DFT results

Calculations on Li5VO4 in P-1 with r²SCAN+U yield a largest magnetic moment from the spin density integrated over an atomic sphere of 1.53 Bohr magnetons. With r2SCAN, we obtain for CsMgRhF6 in Imma a cesium electric field gradient (Vzz) of 1.05 ×10²¹ V/m², a quadrupole asymmetry parameter for cesium of 0.44, an abs(CQ) for Cs of 0.087 MHz, a Cs NQR frequency ν_NQR (highest line) of 0.018 MHz, a magnesium electric field gradient (Vzz) of -1.50 ×10²¹ V/m² and a quadrupole asymmetry parameter for magnesium of 0.06. With r²SCAN+rVV10, we obtain for DyH2Br in R-3m an atomic volume of 15.4 Å³/atom. With r²SCAN+rVV10, we obtain for CsCl-type YSb in Pm-3m (remark: elastically unstable) a density of 6.45 g/cm^3. Measurements on YSb (Fm-3m) find a density of 5.97 g/cm³ (298 K). Calculations on BaPd2Sn2 in C2/m with r2SCAN yield a plasma frequency of 4.25 eV, a root-mean-square Fermi velocity of 5.80 ×10⁵ m/s, a resistivity–mean free path product (ρλ) of 17.7 ×10⁻¹⁶ Ω m², a lowest plasma frequency ωp of 3.79 eV, a plasma frequency along the direction where it is highest of 4.61 eV and a ρλ product along the best axis of 14.3 ×10⁻¹⁶ Ω m². Calculations on MgZn in Pnma with r2SCAN yield a reflectivity for light of wavelength 450 nm of 82 %, a reflectivity for light of wavelength 550 nm of 81 %, a reflectivity for light of wavelength 633 nm of 78 % and a reflectivity for light of wavelength 650 nm of 78 %. Calculations on TaVSn in I4mm with r2SCAN yield a net magnetic moment μ of 0.00 μB/atom. Calculations on KIrAsO6 in P312 with r2SCAN yield a formation energy relative to the convex hull of 54 meV atom⁻¹, a cohesive energy per atom of 4.29 eV/atom, a density of 5.09 g/cm^3 and a DFT+SOC formation energy of -1.203 eV/atom. With r2SCAN, we obtain for bct Fe3B a DOS(EF) of 0.50 per eV per atom. Calculations on TeSO4 in Cc with r2SCAN yield a valence-band hole effective mass at an angle of 14° to the reciprocal axis c* of 1.7 m_e, a hole effective mass at 14° from the a axis of 3.4 m_e and a hole effective mass along b of 17 m_e. Calculations on Mo5Re24 in I-43m with r2SCAN yield a NN Re–Re separation of 2.46 angstrom, a minimum molybdenum–rhenium bond distance d_min of 2.70 angstrom and a NN Mo–Mo separation of 2.99 angstrom. With r²SCAN+U shifted to the HSE06 gap, we obtain for Sr2MoO4 in Pbca a long-wavelength limit of the optical refractive index n∞ of 2.16, an ε∞ of 4.68, a n(589 nm) of 2.27, a birefringence in the long-wavelength limit of 0.016, an optical anisotropy Δn (589 nm) of 0.086 and an energy at which direct absorption first reaches 1 per micrometre of 1.92 eV. Calculations on HfMn3Pt12 in P4/mmm with r2SCAN yield a number of electrons in occupied 5d states per Hf atom of 2.9, a normalized first moment of the occupied Hf 5d projected density of states about EF of -3.91 eV, a number of electrons in occupied 3d states per Mn atom of 5.5, a normalized first moment of the occupied Mn 3d projected density of states about EF of -2.88 eV, a number of electrons in occupied 5d states per Pt atom of 9.0 and a normalized first moment of the occupied Pt 5d projected density of states about EF of -3.49 eV. Calculations on Ga6Al in P4/nbm with r2SCAN yield a DOS(EF) of 0.41 per eV per atom. With r2SCAN, we obtain for Sm2TiO5 in Pnma a titanium electric field gradient (Vzz) of -4.93 ×10²¹ V/m², a quadrupole asymmetry parameter for titanium of 0.13, an abs(CQ) for Ti of 29.4 MHz and a Ti NQR frequency ν_NQR (highest line) of 6.29 MHz. Calculations on Zr3Ni12Al in P4/mmm with r2SCAN yield a ρ × λ (worst axis) of 66.5 ×10⁻¹⁶ Ω m² and a current spin polarization of 14 %.